{"compound": "SiMe3(NMe2) adsorbed on bare θ-TaN(0001), ending in Ta", "system": "undissociated, 1.12 molecules/nm²", "method": "rev-vdW-DF2", "remark": "the surface is metastable, as it has a lower form; at best metastable, as a reacted form is lower in r2SCAN+rVV10", "shortest N-Ta bond length between adsorbate and surface [Å]": 2.48}
{"compound": "adsorbed NH2 on bare Ta(110)", "system": "undissociated, 0.81 molecules/nm²", "method": "r2SCAN+rVV10", "shortest N-Ta bond length between adsorbate and surface [Å]": 2.24, "largest change in d(N–H) from the free to the adsorbed molecule [Å]": -0.003}